Simulation summary

Q: What does DFT-HSE06 give for MgAl$_2$GeN$_4$ (100) [I$\bar{4}$2m, no. 121] (9.0 Å film)?
A: The calculated smallest direct gap is 0.829 eV.